r2SCAN+U+rVV10 gives (NH4)2Mn(SO4)F3 (P21/c) an average volume per atom of 9.3 Å³/atom. r2SCAN predicts that Sc4MgZnAl2 (R-3m) has a Zn quadrupolar coupling constant CQ (absolute value) of 2.22 MHz, a highest Zn NQR frequency of 0.666 MHz, a principal EFG component Vzz at the Al site of 0.17 ×10²¹ V/m², an asymmetry parameter η of the Al EFG tensor of 0.00, an Al quadrupolar coupling constant CQ (absolute value) of 0.598 MHz and a highest Al NQR frequency of 0.179 MHz. r2SCAN gives V4FeRu5 (P4/mmm) a V 3d PDOS per atom integrated over occupied states of 3.8, an occupied V 3d band centre relative to EF of -2.79 eV, a Fe 3d PDOS per atom integrated over occupied states of 6.4, an occupied Fe 3d band centre relative to EF of -3.77 eV, a Ru 4d PDOS per atom integrated over occupied states of 7.3 and an occupied Ru 4d band centre relative to EF of -3.44 eV. r2SCAN gives Sc3RuIn3Ge2 (P-62m) a DOS at the Fermi level of 0.30 per eV per atom. r2SCAN gives Zr2Rh2Au (P4/mbm) an imaginary part of the interband dielectric function at 3 eV of 18 and an imaginary part of the interband dielectric function at 5 eV of 12. r2SCAN predicts that CaPd5Sb2 (Immm) has an average Bader volume of Ca of 14.7 Å³, an average Bader volume of Pd of 19.7 Å³ and an average Bader volume of Sb of 21.4 Å³. r2SCAN predicts that Pd2TiAl (P4/mmm) has an average Bader volume of Pd of 21.1 Å³, an average Bader volume of Ti of 11.1 Å³ and an average Bader volume of Al of 6.1 Å³. r2SCAN predicts that Ba3YB24 (P4/mmm) has an average net Bader charge per Ba atom of 1.41 e, an average net Bader charge per Y atom of 1.99 e and an average net Bader charge per B atom of -0.26 e.